[GAM] Co9Ta2W in P4/mmm, neutral tungsten vacancy, 48-site supercell: electronic DOS in a window of about ±0.4 eV centered on the Fermi energy = 1.351 states/eV per atom
[r²SCAN] ordered GaAs0.25Sb0.75 in P-4m2, neutral antimony vacancy (site 1 of 2), 32-site supercell: mean outward displacement of first-shell atoms from the defect site = -0.191 Å, maximum host-atom displacement = 0.194 Å
[r²SCAN] Al2MoTi in Imm2, (010)-oriented surface, slab thickness = 8.4 Å: mean nearest-neighbour (NN) spacing = 2.640 Å, slab thickness between the outermost nuclei = 6.558 Å, minimum interatomic distance = 2.546 Å
[HSE06] NbW2Mo3 in Cmmm, (010) surface, 14.2 Å film (remark: doubtful: it includes the strain energy of another functional's geometry): surface formation energy = 4.46 J m-2
[GGA-PBEsol] C4HfSiTi2 in P3m1, (11-20)-oriented surface, slab thickness = 8.4 Å: theoretical lowest direct band-gap energy E_dir = 0.644 eV
[r²SCAN] IrPt2, (10-10)-cut slab, ≈12-Å-thick layer, film plane {211} in the underlying cubic frame, outermost Pt exchanged for Ni: electronic DOS in a window of about ±0.2 eV centered on the Fermi energy = 1.109 states/eV per atom, spin polarization near EF = -7.76 %, maximum local spin moment = 1.123 μ_B
[r²SCAN] NO2Tl in P3_121 (remark: doubtful): direction-averaged hole mass mh (harmonic mean) = 1.567 m₀
[r²SCAN] GePdZr in P2_1/m, (010)-oriented surface, slab thickness = 3.9 Å: E_vac − E_VBM = 4.56 eV
[HISS] CoNi2V3 in P4/mmm, (101)-oriented surface, slab thickness = 9.8 Å: E_vac − EF = 4.29 eV
[MACE-MPA-0 (machine-learned potential)] FeRu3Sc4 in I4/mmm: K0 = 131 GPa
[r2SCAN+SOC] CaCs2F4 in I4/mmm, (001)-oriented surface, slab thickness = 22.1 Å: surface formation energy = 0.16 J m-2
[r²SCAN] Pb4TeSe3 in C2/m (remark: doubtful: the cell and its end members may not have kept one structure): ΔE_mix vs. Cmcm PbTe and Cmcm PbSe = 14.99 meV per atom